First-principles data

Experimentally, SiO2 (amorphous) has an ionisation energy of 9.4 eV. When the (0001) surface of alpha-quartz SiO2 [P3221] (5.5 Å film) is calculated with GGA-PBEsol, the ionization energy is 8.25 eV. When a sheet of Mo2SeSTe2 is calculated with r2SCAN+rVV10 (remark: doubtful), the ionization energy is 5.92 eV. We ran GGA-PBEsol on a 2D slab of GaTe and found that its ionization energy is 4.99 eV. We ran GGA-PBE on a (010) slab of Ta₂O₅ [Cmmm, #65] (thickness t = 13.1 Å) and found that its ionization energy is 5.61 eV. When a (11-20) slab of MgSiO₃ [R3c, #161] (thickness t = 9.7 Å) is calculated with HSE06@PBE, the ionization energy is 7.76 eV. When a (001) slab of Ge₆Si [C2/m, #12] (9.2 Å film with H-terminated surfaces) is calculated with GGA-PBEsol, the ionization energy is 4.36 eV. We ran HSE06@PBE on a (100) slab of In₂GaP₃ [Imm2, #44] (thickness t = 4.0 Å) and found that its ionization energy is 5.85 eV. When a 2D slab of Ga₂TeSe is calculated with GGA-PBE (remark: doubtful), the ionization energy is 5.45 eV.